## HF-modified a-InGaZnO4 (3.4 HF per nm² added to the bare surface), recoil ejection of F from the surface, outward normal impulse on the fluorine atom, bound to 1 surface indium atom and recessed 0.90 Å from the highest atom, 1.16 nm² simulation cell at 0 K
r²SCAN results
remark: a learned potential made the glass
pre-recoil F–In bond distance between the kicked species and the surface: 2.05 Å
Bader partial charge on the recoil fluorine atom before it is kicked: -0.76 e
pre-recoil average Bader net charge of the indium atoms bonded to it: 1.99 e